ruthenium monosilicide (RuSi) (space group Pm-3m), Sn dissolved, rich limits from the elemental reference phases or the onset of spontaneous vacancy formation, neglecting secondary compound phases by RPBE on r2SCAN geometries (remark: the same calculation in r2SCAN missed its lab check; may not be converged with the cell's size; this route is in doubt) → Ru-rich equilibrium activation enthalpy of diffusion via V_Ru, with its most stable site as the zero of energy 6.86 eV, equilibrium E_a for Ru-vacancy-assisted diffusion from the ground-state site, Si-rich 5.45 eV